Calculated properties

| crystal | space group | case | method | remark | result |
|---|---|---|---|---|---|
| Nb5Se4 | I4/m | Y substituting for Nb (7-fold site), 1 in 15 | r²SCAN | - | density of states within about 0.4 eV of the Fermi energy 0.492 states/eV per atom |
| K2CdSiTe4 | - | (100) film, about 13 Å thick (on the ordered crystal's own axes), with S for the outermost Te | rVV10 | - | electron affinity 3.66 eV |
| Cu2HgSiS3Se (010) surface | Cm | 11.6 Å thin film | HSE12s+SOC | - | theoretical VBM–CBM gap 2.04 eV |
| Fe4Rh5Zn | P4/mmm | - | PET-OMat-S (machine-learned potential) | without LO-TO splitting | maximum zone-center phonon frequency (no LO-TO splitting) 247 1/cm |